| formula | space group | case | method | remark | result |
|---|---|---|---|---|---|
| sphalerite ZnTe | - | H_i, charge state -1, free-carrier scattering neglected, defect concentration 1 × 10²⁰ cm⁻³ | PBEsol (partly with r2SCAN force constants) + T-matrix and Boltzmann transport | the same calculation in r2SCAN missed its lab check on dopants that give free carriers; the defect's scattering is probably a little low; rough, as an atom is too loosely held to be harmonic | mode-averaged phonon-defect scattering rate at 0.5 THz with only the interatomic force constants (IFCs) perturbed 1.5 ns⁻¹; mode-averaged phonon-defect scattering rate at 1 THz with only the interatomic force constants (IFCs) perturbed 9.2 ns⁻¹; mode-averaged phonon-defect scattering rate at 1.5 THz with only the interatomic force constants (IFCs) perturbed 52 ns⁻¹; mode-averaged phonon-defect scattering rate at 2 THz with only the interatomic force constants (IFCs) perturbed 59 ns⁻¹ |
| ZnInGaO4 | R3m, rhombohedral | Cr_Zn, ordered model, q = +2, spin moment 2 μB, without phonon-carrier scattering, n_def = 1×10²⁰ cm⁻³ | HSE06 (partly with r2SCAN force constants) + T-matrix and Boltzmann transport | the same calculation in r2SCAN missed its lab check on dopants that give free carriers; the defect's scattering is probably a little low; leaves out scattering by the defect's spin or reorientation; the real, disordered material conducts heat much less well | mode-averaged phonon-defect scattering rate at 0.5 THz with only the interatomic force constants (IFCs) perturbed 0.019 ns⁻¹; mode-averaged phonon-defect scattering rate at 1.5 THz with only the interatomic force constants (IFCs) perturbed 3.7 ns⁻¹ |